Calculated properties

monoclinic Mg2TaN3 (space group C2/m) by PET-MAD-S 1.6 (machine-learned potential) => G_VRH 146.3 GPa, E_Hill 348.7 GPa, ν_VRH 0.192, polycrystalline longitudinal sound velocity 7.287 km/s, transverse elastic wave velocity in the polycrystal 4.499 km/s, Debye characteristic temperature from elastic data 676.9 K
tetragonal YScAgCu (space group P4mm), Pd on the Cu site, substituted fraction x = 1/8 by r2SCAN+SOC => N(E) within ~0.4 eV of EF 0.715 states/eV per atom
In3Ga3N3PAs2 (space group P1) by HSE06 (remark: doubtful: it includes the strain energy of another functional's geometry) => enthalpy of mixing ΔH_mix from the P31m end members In6N3PAs2 and Ga6N3PAs2 64.04 meV atom⁻¹
monoclinic Pb4SnSe2Te3 (010) surface (space group C2/m), 8.9 Å thin film by r2SCAN => ionization potential 4.79 eV